Calculated properties

Task: estimate the HSE06+D3 result for Cs4Li3MgSbTe3 [C2/m, #12].
Answer: calculated band gap 2.1 eV

Task: estimate the DFT (r2SCAN) result for TiPdPtAl7 [I4mm, #107].
Answer: calculated band gap 0.0 eV

Task: estimate the hybrid DFT (HSE06) result for PbGe7O16 [P2].
Answer: calculated band gap 4.2 eV

Task: estimate the hybrid DFT (HSE06) result for RaHfSe3 [Pnma, #62].
Answer: calculated band gap 1.3 eV

Q: What does r2SCAN+rVV10 give for CsGaC9Te2 [Fmmm, #69]?
A: The calculated band gap is 0.0 eV.

Q: What does hybrid DFT (HSE06) give for Hf2B2O7 [P21/m]?
A: The calculated band gap is 6.6 eV.

Q: What does hybrid DFT (HSE06) give for CaBiO(CO3)F [C2/m, #12]?
A: The calculated band gap is 4.4 eV.

Task: estimate the hybrid DFT (HSE06) result for LaAlBr6 [P4122].
Answer: calculated band gap 4.9 eV

Q: What does an optimally tuned hybrid with spin-orbit coupling give for NaCa3AlAs2Se2 [C2/c, #15]?
A: The calculated band gap is 2.6 eV.

Q: What does r2SCAN+rVV10 give for ZrSn2N4 [P4122, #91]?
A: The calculated band gap is 1.1 eV.

Task: estimate the hybrid DFT (HSE06) result for Rh2ZnTe [Fm-3m].
Answer: calculated band gap 0.0 eV

Q: What does hybrid DFT (HSE06) give for RbSiF5 [P21/c, #14]?
A: The calculated band gap is 10.1 eV.

Task: estimate the r2SCAN+rVV10 result for CoGaS3 [P321, #150].
Answer: calculated band gap 0.7 eV

Task: estimate the r2SCAN+rVV10 result for AgTaMoS4 [P2/m, #10].
Answer: calculated band gap 0.0 eV

Q: What does HSEsol give for In31Sn8SbS32 [R3]?
A: The calculated band gap is 1.3 eV.

Task: estimate the hybrid DFT (HSE06) result for TlSbF6 [R-3, #148].
Answer: calculated band gap 5.7 eV

Q: What does hybrid DFT (HSE06) give for CdAl2GeAs4 [I-4]?
A: The calculated band gap is 1.1 eV.

Q: What does hybrid DFT (HSE06) give for HgPdO2 [C2/m, #12]?
A: The calculated band gap is 1.8 eV.

Task: estimate the DD-r2SCANH with spin-orbit coupling result for CuIn3P2S2 [P-4m2, #115].
Answer: calculated band gap 0.9 eV

Task: estimate the hybrid DFT (HSE06) result for Bi2Ti2O7 [Ima2, #46].
Answer: calculated band gap 3.8 eV
In experiments on Bi2Ti2O7 (Fd-3m), the band gap is 3.0 eV.

Task: estimate the hybrid DFT (HSE06) result for SrCaYTaO6 [P-1, #2].
Answer: calculated band gap 5.6 eV

Q: What does HSE06+D3 give for B2SeS [Cm]?
A: The calculated band gap is 2.9 eV.

Task: estimate the DD-RSH-CAM with spin-orbit coupling result for ZnBe3Te4 [P3m1, #156].
Answer: calculated band gap 2.6 eV

Task: estimate the r2SCAN+rVV10 result for KSc3O5 [Pnma].
Answer: calculated band gap 4.1 eV

Q: What does DFT (r2SCAN) give for Ta5N6 [P63/mcm, #193]?
A: The calculated band gap is 0.0 eV.

Task: estimate the hybrid DFT (HSE06) result for Sr2PbHfSi2O10 [P-1, #2].
Answer: calculated band gap 4.1 eV

Q: What does hybrid DFT (HSE06) give for MgZn2N2 [P-3m1]?
A: The calculated band gap is 1.5 eV.

Task: estimate the r2SCAN+rVV10 result for NdAgTe2 [P-421m] (remark: 4f levels left out).
Answer: calculated band gap 1.1 eV

Task: estimate the hybrid DFT (HSE06) result for LiCuSc2Se4 [Pm, #6].
Answer: calculated band gap 1.8 eV

Task: estimate the hybrid DFT (HSE06) result for Na3La(O2)3 [P1].
Answer: calculated band gap 5.1 eV

Q: What does hybrid DFT (HSE06) give for Li18Cd11Sn9SbHS39 [P1, #1]?
A: The calculated band gap is 2.7 eV.

Q: What does hybrid DFT (HSE06) give for Ac2ScAlO6 [R-3]?
A: The calculated band gap is 5.8 eV.